DFT results

PBE predicts that InLiSeTe in I212121 (+0.75% biaxial strain parallel to (001)) has a maximum first-shell bond length around lithium of 2.782 Å and a (001) out-of-plane strain of -0.871 %.
PBE predicts that Li2GaAlO4 in C2221 (-1% biaxial strain in the (001) plane) has a maximum first-shell bond length around lithium of 2.051 Å and a (001) out-of-plane strain of 0.841 %.
PBEsol gives GeLi4MgO4 in C2/m (pressurized to 7.5 GPa) a maximum first-shell bond length around lithium of 2.120 Å and a (V − V_0)/V_0 of -7.218 %.
PBEsol predicts that LiMn2O3 in C2/c (+3% biaxial strain parallel to (100)) (remark: not the ground state) has a maximum first-shell bond length around lithium of 2.207 Å and a (100) out-of-plane strain of -2.519 %.
LDA predicts that Li2N2O3S3 in C2 (-1% uniaxial deformation along [100]) has a maximum first-shell bond length around lithium of 2.234 Å and an avg. transverse strain ε_T of 0.234 %.
PBE predicts that LiNaNi2O4 in C2/m (+1% biaxial strain parallel to (001)) has a maximum first-shell bond length around lithium of 2.263 Å and a (001) out-of-plane strain of -0.936 %.
PBEsol predicts that KLi4NbO5 in P-1 (+3% biaxial strain in the (001) plane) has a maximum first-shell bond length around lithium of 2.186 Å and a (001) out-of-plane strain of -1.577 %.
r2SCAN predicts that Li2TaNbO6 in C2 (-1% biaxial strain in the (100) plane) has a maximum first-shell bond length around lithium of 2.085 Å and a (100) out-of-plane strain of 0.128 %.
PBEsol gives Cl3Li2N3NaSc3 in Cm (+1.2% biaxial strain parallel to (010)) a maximum first-shell bond length around lithium of 2.274 Å and a (010) out-of-plane strain of -0.478 %.
PBEsol predicts that CaLiN in Pnma (-1% biaxial strain parallel to (001)) has a maximum first-shell bond length around lithium of 2.138 Å and a (001) out-of-plane strain of 0.753 %.